DFT results

We ran HSE06 on r2SCAN geometries on an additional Ru atom in carbon-doped oxide (SiCOH) with one methyl per Si atom (Fermi level at mid-gap) (remark: not checked against measurements; the glass is a bond-switching model; a higher charge may be more stable) and found that its stable charge state q is 0.00 e.